Relaxed structures from a DFT study of the reaction Ni(CH2CHCH2)2* → Ni(CH2CHCH2)(CH2CHCH)* + H* on Si-terminated NiSi2(111) precovered with 5.2 CH2CHCH2 per nm²

They can include metastable forms and reference structures, such as a clean host or a free molecule. Learned potentials proposed many of the starting structures, and made any amorphous part.

A slab (C18H30Ni36Si72), relaxed in rev-vdW-DF2 with the first 54 atoms held:
156
Lattice="11.5344 0 0 -5.7672 9.9891 0 0 0 30" pbc="T T F"
Si 0 2.22 6
Si 3.845 2.22 6
Si 7.69 2.22 6
Si -1.922 5.55 6
Si 1.922 5.55 6
Si 5.767 5.55 6
Si -3.845 8.879 6
Si 0 8.879 6
Si 3.845 8.879 6
Ni 1.922 1.11 6.785
Ni 5.767 1.11 6.785
Ni 9.612 1.11 6.785
Ni 0 4.44 6.785
Ni 3.845 4.44 6.785
Ni 7.69 4.44 6.785
Ni -1.922 7.769 6.785
Ni 1.922 7.769 6.785
Ni 5.767 7.769 6.785
Si 0 0 7.57
Si 3.845 0 7.57
Si 7.69 0 7.57
Si -1.922 3.33 7.57
Si 1.922 3.33 7.57
Si 5.767 3.33 7.57
Si -3.845 6.659 7.57
Si 0 6.659 7.57
Si 3.845 6.659 7.57
Si 1.922 1.11 9.139
Si 5.767 1.11 9.139
Si 9.612 1.11 9.139
Si 0 4.44 9.139
Si 3.845 4.44 9.139
Si 7.69 4.44 9.139
Si -1.922 7.769 9.139
Si 1.922 7.769 9.139
Si 5.767 7.769 9.139
Ni 0 0 9.924
Ni 3.845 0 9.924
Ni 7.69 0 9.924
Ni -1.922 3.33 9.924
Ni 1.922 3.33 9.924
Ni 5.767 3.33 9.924
Ni -3.845 6.659 9.924
Ni 0 6.659 9.924
Ni 3.845 6.659 9.924
Si 0 2.22 10.709
Si 3.845 2.22 10.709
Si 7.69 2.22 10.709
Si -1.922 5.55 10.709
Si 1.922 5.55 10.709
Si 5.767 5.55 10.709
Si -3.845 8.879 10.709
Si 0 8.879 10.709
Si 3.845 8.879 10.709
Si -1.896 3.315 12.276
Si 1.956 3.315 12.289
Si 5.797 3.311 12.281
Si -3.823 6.644 12.29
Si 0.029 6.643 12.284
Si 3.871 6.65 12.298
Si -5.734 9.973 12.3
Si -1.886 9.968 12.293
Si 1.955 9.968 12.289
Ni 0.026 2.209 13.034
Ni 3.887 2.197 13.036
Ni 7.72 2.198 13.028
Ni -1.902 5.533 13.028
Ni 1.952 5.532 13.042
Ni 5.792 5.524 13.037
Ni 0.037 8.859 13.044
Ni -3.807 8.86 13.055
Ni 3.88 8.872 13.067
Si 1.953 1.1 13.789
Si 5.807 1.082 13.843
Si 0.026 4.429 13.828
Si 3.87 4.417 13.831
Si 7.718 4.414 13.824
Si -1.883 7.746 13.836
Si 1.959 7.749 13.847
Si 5.8 7.74 13.816
Si 9.638 1.101 13.85
Si 7.738 2.184 15.44
Si -1.883 5.529 15.435
Si 0.06 2.212 15.467
Si 3.901 2.17 15.477
Si 1.988 5.522 15.489
Si 5.803 5.516 15.478
Si -3.784 8.843 15.544
Si 0.07 8.846 15.494
Si 3.907 8.868 15.556
Ni 1.971 1.08 16.028
Ni 5.836 1.076 16.109
Ni 9.659 1.11 16.12
Ni 0.033 4.437 16.093
Ni 3.894 4.382 16.088
Ni 7.733 4.399 16.084
Ni -1.854 7.738 16.1
Ni 1.995 7.728 16.113
Ni 5.83 7.732 16.064
Si 0.063 0.002 16.94
Si -1.896 3.315 16.899
Si 1.96 3.31 16.926
Si 5.813 3.282 16.895
Si -3.779 6.605 16.925
Si 0.05 6.629 16.915
Si -1.876 9.98 16.949
Si 3.936 6.63 16.993
Si 1.964 9.945 17.002
H 0.485 2.686 18.694
C 1.545 2.968 18.779
H 4.43 5.203 18.842
C 5.721 9.722 18.843
C 3.901 6.176 18.886
C 7.697 6.428 18.855
H 4.992 8.892 18.87
C 2.113 9.814 18.925
C -1.882 9.924 18.881
H 2.121 2.065 19.022
H 6.724 5.953 19.045
H 3.172 9.528 19.042
H 2.84 5.938 19.057
H -1.307 9.005 19.092
H 5.495 1.396 19.194
H 1.219 7.819 19.191
H -4.865 9.278 19.186
H -2.914 9.757 19.233
H -3.853 7.456 19.253
H 7.777 0.835 19.358
H 10.24 1.46 19.435
C -2.745 5.637 19.462
H -1.775 6.139 19.549
C 4.524 1.081 19.589
C 1.292 8.81 19.658
C 11.032 0.79 19.792
H 7.703 3.836 19.764
C 1.723 3.993 19.83
C 8.661 4.358 19.852
H -0.251 4.744 19.864
C 4.443 6.967 20.026
H 5.502 7.227 19.99
H -2.05 3.802 20.304
H 2.724 4.065 20.267
C 0.753 4.797 20.282
C 4.035 1.713 20.661
C 0.71 9.007 20.845
C -0.053 0.923 21.044
H 3.072 1.448 21.106
H 4.592 2.522 21.14
H 0.931 5.525 21.076
C 3.766 7.286 21.136
H 2.713 7.04 21.261
H 0.152 8.208 21.34
H 0.73 0.27 21.443
H 0.761 9.965 21.364
H -0.442 1.693 21.712
H 4.25 7.822 21.954
